Computed values

a rearranged form of amorphous Si3N4 with F and NH, after replacing 3.4 N per nm² by 3 F each, 1.16 nm² cell | HSE06//r2SCAN+rVV10 (remark: a rebuilt layer, which a real surface needn't reach; one patch of a glass that a learned potential made) | vacuum level shift relative to the unmodified surface, referenced to the electrostatic potential deep in the slab 0.75 eV
initially bare rutile SnO2(110), after adsorbing 3.1 HCl per nm², 1.29 nm² cell | HSE06//r2SCAN+rVV10 (remark: sensitive to the slab's thickness) | vacuum level shift relative to the unmodified surface, referenced to the electrostatic potential deep in the slab -0.02 eV
pristine m-HfO2(-111) after substitution of S for 3.1 O/nm², 1.31 nm^2 surface supercell | HSE06//r2SCAN+rVV10 | vacuum level shift relative to the unmodified surface, referenced to the electrostatic potential deep in the slab 0.95 eV
α-cristobalite SiO2(101) with 4.9 single silanols per nm², after replacing 3.7 OH per nm² by Cl, 1.63 nm² cell | RPBE//r2SCAN+rVV10 | vacuum level shift relative to the unmodified surface, referenced to the electrostatic potential deep in the slab 0.51 eV
a rearranged form of fluorinated rutile TiO2(110), with terminal F and bridging F, after adsorbing 5.2 HF per nm², 1.15 nm² cell | RPBE//r2SCAN+rVV10 (remark: a rebuilt layer, which a real surface needn't reach; sensitive to the slab's thickness) | vacuum level shift relative to the unmodified surface, referenced to the electrostatic potential deep in the slab -0.04 eV
fluorinated wz-ZnO(0001) (5.6 μ-F/nm²) + 3.7 adsorbed HF/nm², 1.08 nm^2 surface supercell | rev-vdW-DF2//r2SCAN+rVV10 (remark: a rebuilt layer, which a real surface needn't reach; the polar slab has an unscreened field) | vacuum level shift relative to the unmodified surface, referenced to the electrostatic potential deep in the slab -0.99 eV
initially clean Ge(100)-p(2×2) with buckled dimers after adsorption of 12.5 Br atoms per nm², 1.28 nm^2 surface supercell | RPBE//r2SCAN+rVV10 (remark: a rebuilt layer, which a real surface needn't reach; r2SCAN+rVV10 missed its lab check on level shifts) | vacuum level shift relative to the unmodified surface, referenced to the electrostatic potential deep in the slab 1.27 eV
reorganized amorphous Al2O3 surface with fluorine after HF adsorption to a coverage of 0.9 nm⁻², 1.11 nm^2 surface supercell | HSE06//r2SCAN+rVV10 (remark: a rebuilt layer, which a real surface needn't reach; one patch of a glass that a learned potential made) | vacuum level shift relative to the unmodified surface, referenced to the electrostatic potential deep in the slab 0.04 eV
initially bare monoclinic ZrO2(-111), after adsorbing 1.5 HF per nm², 1.33 nm² cell | r2SCAN+rVV10 | vacuum level shift relative to the unmodified surface, referenced to the electrostatic potential deep in the slab -0.23 eV
fully Si–OH terminated 4H-SiC(0001) (one OH per top Si) after F replaces 12.2 × 10¹⁴ OH per cm², 0.98 nm^2 surface supercell | rev-vdW-DF2//r2SCAN+rVV10 (remark: a rebuilt layer, which a real surface needn't reach; on the hexagonally stacked one of this polytype's two terraces; r2SCAN+rVV10 missed its lab check on level shifts; the starting surface has a lower form) | vacuum level shift relative to the unmodified surface, referenced to the electrostatic potential deep in the slab 2.48 eV
rearranged model of OH-containing a-InGaZnO4 with HF adsorbed at an areal density of 1.7 nm⁻², 1.16 nm^2 surface supercell | HSE06//r2SCAN+rVV10 (remark: a rebuilt layer, which a real surface needn't reach; one patch of a glass that a learned potential made) | vacuum level shift relative to the unmodified surface, referenced to the electrostatic potential deep in the slab 0.00 eV
initially clean Si(100)-p(2×2) with buckled dimers after adsorption of 3.4 F atoms per nm², 1.18 nm^2 surface supercell | r2SCAN+rVV10 (remark: this method missed its lab check on level shifts) | vacuum level shift relative to the unmodified surface, referenced to the electrostatic potential deep in the slab 0.59 eV
initially bare (10-10)-oriented GaN after a surface uptake of 9.1 × 10¹⁴ HCl/cm², 0.99 nm^2 surface supercell | HSE06//r2SCAN+rVV10 (remark: a rebuilt layer, which a real surface needn't reach) | vacuum level shift relative to the unmodified surface, referenced to the electrostatic potential deep in the slab 2.63 eV
a rearranged form of bare β-Ga2O3(010), after replacing 5.1 O per nm² by 2 F each, 1.37 nm² cell | RPBE//r2SCAN+rVV10 (remark: a rebuilt layer, which a real surface needn't reach) | vacuum level shift relative to the unmodified surface, referenced to the electrostatic potential deep in the slab 0.11 eV
bare AlN(10-10) following fluorine adsorption, 6.5 × 10¹⁴ cm⁻² F added, 0.93 nm^2 surface supercell | r2SCAN+rVV10 (remark: a rebuilt layer, which a real surface needn't reach) | vacuum level shift relative to the unmodified surface, referenced to the electrostatic potential deep in the slab 1.10 eV
initially bare (100)-oriented MgO after a surface uptake of 17.0 × 10¹⁴ HF/cm², 1.41 nm^2 surface supercell | HSE06//r2SCAN+rVV10 (remark: a rebuilt layer, which a real surface needn't reach) | vacuum level shift relative to the unmodified surface, referenced to the electrostatic potential deep in the slab 2.44 eV
initially bare Si0.5Ge0.5(100), with buckled dimers (p(2×2)), after adsorbing 0.8 HCl per nm², 1.23 nm² cell | RPBE//r2SCAN+rVV10 (remark: one random arrangement of the alloy; r2SCAN+rVV10 missed its lab check on level shifts) | vacuum level shift relative to the unmodified surface, referenced to the electrostatic potential deep in the slab 0.12 eV
(111) surface of cubic bixbyite In2O3, initially clean, after substitution of 2 F for each of 3.4 O atoms per nm², 1.78 nm^2 surface supercell | r2SCAN+rVV10 (remark: a rebuilt layer, which a real surface needn't reach) | vacuum level shift relative to the unmodified surface, referenced to the electrostatic potential deep in the slab 0.61 eV
bare InP(110) following fluorine adsorption, 12.2 × 10¹⁴ cm⁻² F added, 1.47 nm^2 surface supercell | HSE06//r2SCAN+rVV10 (remark: a rebuilt layer, which a real surface needn't reach; r2SCAN+rVV10 missed its lab check on level shifts) | vacuum level shift relative to the unmodified surface, referenced to the electrostatic potential deep in the slab 0.87 eV